Crystal & Symmetry & Theory & Volume [Å³/atom] \\
\hline
Pd8AuGe2 & C2/m & GGA-PBEsol & 14.9 \\